Ba₅SnS₆ [C2/m, monoclinic]; SCAN+rVV10 (remark: doubtful); electron band mass 0.46 mₑ